Calculated properties

C₁₆H₈F₆O₆S₂ [P1̄], at 0.5 GPa by DFT-LDA (remark: doubtful) -> hole mass (harmonic mean over directions) 3.107 m_e
Ga₃N₂P [R32] by r2SCAN+rVV10 -> hole mass (harmonic mean over directions) 2.078 m_e
krypton (Kr) [P6₃/mmc], at 4 GPa by r2SCAN+D3(BJ) -> hole mass (harmonic mean over directions) 1.266 m_e
RbNiO₆I [P312] by DFT (PBEsol) (remark: doubtful) -> hole mass (harmonic mean over directions) 4.171 m_e